Computed values

ordered Hf0.25Ti0.75Se1.5S0.5, nanosheet by DFT-PBEsol → nearest-neighbor distance averaged over all atoms 2.500 Å, out-of-plane distance between the outermost atoms 3.181 Å, a-axis lattice constant 7.009 Å, unit-cell edge length b 12.14 Å, ⟨dNN⟩ (Ti site, 6-fold coordination) 2.519 Å
TiSO5 [Pnma], under biaxial strain of +1.6% in the (001) plane, other dimensions fixed by DFT-PBEsol → nearest-neighbor distance averaged over all atoms 1.568 Å, d_min(S–first shell) 1.466 Å, longest S–X distance (X = first-shell neighbor) 1.490 Å
TiSiN2O [Cc], under biaxial strain of +2.4% in the (010) plane, other dimensions fixed by DFT-r2SCAN → nearest-neighbor distance averaged over all atoms 1.727 Å, d_min(Ti–first shell) 1.845 Å, longest Ti–X distance (X = first-shell neighbor) 1.960 Å
MgSnO3 [C2/m], on the lattice of CdSnO3 by DFT-PBE → nearest-neighbor distance averaged over all atoms 2.083 Å, ⟨dNN⟩ (Mg site, 4-fold coordination) 2.066 Å
Mg4Sb2BrCl [P2/m], on the lattice of Mg4As2BrCl by DFT-PBE → nearest-neighbor distance averaged over all atoms 2.775 Å, ⟨dNN⟩ (Sb site, 6-fold coordination) 2.738 Å
Ta2NbC3 [I4/mmm], +3% shear strain between [100] and [001] by DFT-PBE → nearest-neighbor distance averaged over all atoms 2.222 Å, d_min(C–first shell) 2.207 Å, longest C–X distance (X = first-shell neighbor) 2.270 Å
Ba2ZrNbO6 (barium zirconium niobium oxide) [P4/mmm], using the Sr2ZrNbO6 cell parameters by DFT-PBE → nearest-neighbor distance averaged over all atoms 2.215 Å, ⟨dNN⟩ (Ba site, 12-fold coordination) 2.913 Å
HfWMo2N4 (hafnium tungsten molybdenum nitride) [C2/m], under biaxial strain of +3% in the (001) plane, other dimensions fixed by DFT-r2SCAN → nearest-neighbor distance averaged over all atoms 2.221 Å, d_min(W–first shell) 2.248 Å, longest W–X distance (X = first-shell neighbor) 2.250 Å
SnS2, sheet by DFT-PBE → nearest-neighbor distance averaged over all atoms 2.598 Å, out-of-plane distance between the outermost atoms 2.958 Å, a-axis lattice constant 3.699 Å, ⟨dNN⟩ (Sn site, 6-fold coordination) 2.598 Å
OsSnSe (osmium tin selenide) [Pmn2_1], using the OsSnS cell parameters by DFT-PBEsol → nearest-neighbor distance averaged over all atoms 2.446 Å, ⟨dNN⟩ (Se site, 4-fold coordination) 2.464 Å
Ga6SbPSe4 [C2/m], using the Ga6SbPTe4 cell parameters by DFT-PBE → nearest-neighbor distance averaged over all atoms 2.662 Å, ⟨dNN⟩ (Se site, 6-fold coordination) 2.953 Å
Zr2N2O [Cc], using the Ti2N2O cell parameters by DFT-PBE → nearest-neighbor distance averaged over all atoms 1.957 Å, average distance from the Zr site to the atoms in its nearest-neighbour shell 2.055 Å
antimony, nanosheet by DFT-PBEsol → nearest-neighbor distance averaged over all atoms 2.820 Å, out-of-plane distance between the outermost atoms 2.791 Å, a-axis lattice constant 4.347 Å, unit-cell edge length b 4.686 Å, ⟨dNN⟩ (Sb site, 3-fold coordination) 2.884 Å
Fe3GeS4O [P-6m2], using the V3GeS4O cell parameters by DFT-PBE → nearest-neighbor distance averaged over all atoms 2.229 Å, ⟨dNN⟩ (Fe site, 5-fold coordination) 2.474 Å
gamma-TiCu, ε = +1.6% along [100], all other strain components zero by DFT-PBE → nearest-neighbor distance averaged over all atoms 2.624 Å, d_min(Ti–first shell) 2.659 Å, longest Ti–X distance (X = first-shell neighbor) 3.177 Å
ZrH [P42/mmc], on the lattice of TiH by DFT-PBE → nearest-neighbor distance averaged over all atoms 1.869 Å, ⟨dNN⟩ (Zr site, 4-fold coordination) 1.869 Å